DFT results

single Ge interstitial in amorphous SiOₓ, x = 1.5, q = +1 e, Fermi level in mid-gap, arithmetic mean over the global-minimum sites of the cells / r2SCAN (remark: not checked against measurements; the glass is a bond-switching model; charge or spin leaves the guest in some cells) / solution energy referenced to bulk Ge 3.22 eV / formation energy with μ_Ge set to the energy of an isolated Ge atom -0.65 eV
tetragonal Al3 Ru2 (space group I4/mmm), zirconium substitutional on aluminum (ZrAl), lowest-energy inequivalent site, rich limits bounded by the elemental phases or spontaneous vacancy formation, competing compounds not considered / optB86b-vdW on r2SCAN geometries (remark: not checked against measurements) / dissolution energy of Zr from bulk Zr (Ru-rich) -1.28 eV / dissolution energy of Zr from bulk Zr (Al-rich) -0.16 eV
RhSi (space group Pnma), interstitial Cr / optB86b-vdW on r2SCAN geometries (remark: not checked against measurements) / solution energy of Cr relative to bulk Cr 3.13 eV
ZrSiO₄ with an amorphous structure, one Ne atom, lowest-energy solute site in one amorphous cell, centred 2.52 Å from the nearest atom of the solute-free host, minimum solute–host separation r(Ne–O) = 2.59 Å / PBE0-D3(BJ) on r2SCAN+rVV10 geometries (remark: not checked against measurements; a learned potential made the glass) / binding energy of the dissolved species in the host (free gas as zero, negative if bound) 0.10 eV
Ti2N (space group P42/mnm), interstitial P, most stable site, P takes a site of N and pushes that atom out, P next to 6 Ti, host N displaced off the lattice sites, P taken from PH3 with release of H2 / PBEsol on rescaled r2SCAN geometries (remark: not checked against measurements; the lowest interstitial has a host atom off its site, which may take a high barrier to reach; in the undisturbed crystal it would dissolve less, bind to vacancies more strongly and perhaps move faster) / solution energy without ZPE correction 0.60 eV / ZPE-corrected solution energy (ZPE from r2SCAN) 0.45 eV
interstitially incorporated Co in amorphous SrTiO₃, charge state 0, averaged over the lowest-energy site in each cell / HSE06 on r2SCAN geometries (remark: not checked against measurements; a learned potential made the glass) / formation energy with μ_Co set to the energy of an isolated Co atom -1.39 eV
Re (space group P63/mmc), In on Re's site / r2SCAN (remark: not checked against measurements) / solution energy of In relative to bulk In 1.54 eV
hexagonal WC (tungsten carbide) (space group P6̄m2), zirconium substitutional on tungsten (ZrW) / PBEsol on r2SCAN geometries (remark: not checked against measurements; may not be converged with the cell's size) / Zr impurity formation energy, referenced to bulk Zr and bulk W 1.08 eV
cubic Mo₃Si (trimolybdenum silicide) (space group Pm3̄n), bismuth substitutional on molybdenum (BiMo) / r2SCAN (remark: not checked against measurements) / Bi impurity formation energy, referenced to bulk Bi and bulk Mo 5.33 eV
HfC (space group Fm-3m), In on Hf's site / PBEsol on r2SCAN geometries (remark: not checked against measurements) / In impurity formation energy, referenced to bulk In and bulk Hf 6.37 eV
an extra W atom in hydrogenated amorphous silicon nitride (SiN:H) with 20% H, charge +1, Fermi level at mid-gap, mean over cells' lowest sites / HSE06 on r2SCAN geometries (remark: not checked against measurements; the glass is a bond-switching model) / formation energy with μ_W set to the energy of an isolated W atom -4.82 eV
hexagonal TiB₂ (titanium diboride) (space group P6/mmm), rhenium substitutional on titanium (ReTi), chemical potentials bounded by the elemental phases or spontaneous vacancy formation, competing compounds not considered / PBEsol on r2SCAN geometries (remark: not checked against measurements; may not be converged with the cell's size) / dissolution energy of Re from bulk Re (Ti-rich) 3.08 eV / dissolution energy of Re from bulk Re (B-rich) -0.31 eV